Simulation summary

Cd PKA in AlP (ε = +1%) | PBEsol | formation energy of the Frenkel defect: 4.74 eV